Computed values

When the (10-10) facet of trigonal CoPt2Ni3 (P-3m1) (9.1 Å thick layer) is calculated with r²SCAN, the DOS within ~0.2 eV of EF is 0.915 states/eV per atom, the spin polarization near EF is -59.74 % and the largest local magnetic moment (spin contribution) is 2.212 μB.
We ran GGA-PBEsol on the (100) facet of tetragonal HfCoSi (I4/mmm) (9.2 Å thick layer) and found that its DOS within ~0.2 eV of EF is 0.793 states/eV per atom.
When the (100) surface of Au2Cu (Pnma) (8.3 Å film) is calculated with BLYP, the DOS within ~0.2 eV of EF is 0.314 states/eV per atom.
We ran v2-sregTM on a thin (001)-oriented layer of ZrNb2Mo2 (≈9-Å-thick layer, indices in the ordered crystal's lattice basis) and found that its DOS within ~0.2 eV of EF is 1.141 states/eV per atom.
We ran r²SCAN on the (010) facet of orthorhombic TaVWSi6 (Fmm2) (11.9 Å thick layer) and found that its DOS within ~0.2 eV of EF is 0.476 states/eV per atom.
We ran rev-vdW-DF2 on the (010) facet of monoclinic Pd6AuSb2 (C2/m) (4.1 Å thick layer) and found that its DOS within ~0.2 eV of EF is 0.581 states/eV per atom.
We ran DFT-LDA on the (010) facet of monoclinic Ca3Ga4Al2 (C2/m) (8.8 Å thick layer) and found that its DOS within ~0.2 eV of EF is 0.614 states/eV per atom.
When tetragonal NbV5W4 (P4/mmm) is calculated with BLYP, the DOS within ~0.2 eV of EF is 0.978 states/eV per atom.
We ran N12-SX on the (11-20) facet of rhombohedral BaSrPdGa (R3m) (6.7 Å thick layer) and found that its DOS within ~0.2 eV of EF is 0.594 states/eV per atom.
When the (101) facet of tetragonal Ni5Ga4Al (P4/mmm) (8.5 Å thick layer) is calculated with DFT-LDA, the DOS within ~0.2 eV of EF is 0.602 states/eV per atom.
We ran GGA-PBEsol on tetragonal WPd2Ag (P4/mmm) and found that its DOS within ~0.2 eV of EF is 0.456 states/eV per atom and its average band velocity magnitude at EF is 5.745 10⁵ m/s.
When the (100) facet of tetragonal CaPt3P (I4mm) (8.0 Å thick layer) is calculated with rev-vdW-DF2, the DOS within ~0.2 eV of EF is 0.397 states/eV per atom.